Calculated properties

| Crystal | Symmetry | System | observed | Method | Remark | Ionization potential [eV] |
|---|---|---|---|---|---|---|
| NaCd2InS4 | I-42m | (100) surface, 12.1 Å film | - | DFT (LDA) | - | 5.72 |
| LaCuS2 | Pnma | (100) surface, 7.2 Å film | - | hybrid DFT (HSE06) | - | 5.72 |
| GeSi<sub>2</sub> | I4<sub>1</sub>/amd | (101)-oriented surface, 15.2-Å-thick slab passivated with hydrogen | - | hybrid DFT (HSE06) | - | 4.86 |
| pyroxene CaZnGe<sub>2</sub>O<sub>6</sub> | - | (001)-oriented surface, d<sub>slab</sub> = 10.5 Å | - | r2SCAN+SOC | - | 6.51 |
| α-quartz SiO2 | P3221 | (0001) surface, 9.1 Å film | SiO2 (amorphous): ionisation energy = 9.4 eV | HSE06@PBE | - | 9.74 |
| MgCdZnSe<sub>3</sub> | P3m1 | (11-20)-oriented surface, d<sub>slab</sub> = 4.2 Å | - | DFT (LDA) | - | 6.20 |
| Ga<sub>2</sub>V<sub>2</sub>O<sub>7</sub> | C2/m | (010)-oriented surface, d<sub>slab</sub> = 4.3 Å | - | HISS | doubtful | 6.95 |
| Ba2InO3Br | P4/nmm | (100) surface, 10.6 Å film | - | N12-SX | - | 5.21 |
| KLuO<sub>2</sub> | R-3m | (11-20)-oriented surface, d<sub>slab</sub> = 10.1 Å | - | GAM | - | 3.64 |
| Sn<sub>2</sub>TeS<sub>6</sub> | P-31m | atomically thin sheet, thickness of 4 layers | - | HSE12s | - | 6.37 |
| Ba2SrB2O6 | C2/m | (100) surface, 8.5 Å film | - | WC | - | 3.94 |
| ordered Ga<sub>0.5</sub>Al<sub>0.5</sub>N | Pna2<sub>1</sub> | (010)-oriented surface, d<sub>slab</sub> = 9.4 Å | - | DFT (r2SCAN) | - | 6.03 |
| Zr<sub>3</sub>Se<sub>4</sub>Te<sub>2</sub> | - | atomically thin sheet | - | hybrid DFT (HSE06) | - | 5.38 |
| AuAlClBr3 | - | S substituting for Br (site 2 of 3) in a sheet, 1 in 18 | - | HSEsol | doubtful | 7.51 |
| Pb<sub>2</sub>CdS<sub>3</sub> | Cmcm | (001)-oriented surface, d<sub>slab</sub> = 11.7 Å | - | hybrid DFT (HSE06) | - | 4.89 |
| Th2N2S | P-3m1 | (11-20) surface, 12.0 Å film | - | DFT (PBEsol) | - | 3.63 |
| Ge3N4 | - | (0001) film, about 8 Å thick, with As for the outermost N | - | hybrid DFT (HSE06) | - | 6.34 |
| HgZnTe2 | Pna21 | (100) surface, 3.8 Å film | - | hybrid DFT (HSE06) | - | 5.68 |
| ordered In<sub>0.2</sub>Al<sub>0.8</sub>Sb | I-4m2 | (100)-oriented surface, d<sub>slab</sub> = 4.4 Å | - | rev-vdW-DF2 | - | 5.10 |
| CdHg<sub>3</sub>ZnTe<sub>5</sub> | R3m | (11-20)-oriented surface, d<sub>slab</sub> = 9.1 Å | - | PBEsol+D3(BJ) | - | 5.09 |
| Mo2SSeTe2 | - | two-dimensional (2D) nanosheet | - | TASK | doubtful | 5.16 |
| Hf<sub>2</sub>PtSe<sub>3</sub>Te<sub>3</sub> | Cm | atomically thin sheet, 1-layer slab | - | DFT (LDA) | doubtful: the cells may differ in a second way, such as a distortion that only some of them made, so their differences needn't come from the stated change | 5.08 |
| InNbO<sub>3</sub> | - | atomically thin sheet | - | HISS | - | 6.40 |
| stibnite Sb<sub>2</sub>S<sub>3</sub> | Pnma | atomically thin sheet, 1-layer slab | - | DFT (LDA) | - | 5.48 |
| ordered Cs<sub>0.2</sub>K<sub>0.8</sub>H | C2/m | (010)-oriented surface, d<sub>slab</sub> = 8.1 Å | - | DFT (PBEsol) | - | 3.28 |
| Li3CuCl4 | R3m | (11-20) surface, 3.8 Å film | - | hybrid DFT (HSE06) | - | 7.06 |
| ordered Sn<sub>0.5</sub>Ge<sub>0.25</sub>Si<sub>0.25</sub> | P-3m1 | (10-10)-oriented surface, 3.7-Å-thick slab passivated with hydrogen | - | HSE12s | doubtful: this k-mesh is coarse for a metal | 4.67 |
| SrGeF | R-3m | (11-20)-oriented surface, d<sub>slab</sub> = 8.1 Å | - | MS0 | - | 3.21 |
| In3Al2N2P3 | Imm2 | (010) surface, 7.7 Å film | - | DFT (PBEsol) | - | 4.82 |
| Si<sub>2</sub>CSn | Fmm2 | (100)-oriented surface, d<sub>slab</sub> = 16.5 Å | - | DFT (LDA) | - | 4.92 |
| Ag2CdSiSe2Te2 | Fmm2 | (110) surface, 9.1 Å film | - | DFT (PBEsol) | - | 5.26 |
| SnWMoS<sub>6</sub> | - | neutral S monovacancy (V<sub>S</sub>) (next to 1 Sn and 2 W) in a sheet, simulation box of 27 atoms | - | hybrid DFT (HSE06) | - | 5.80 |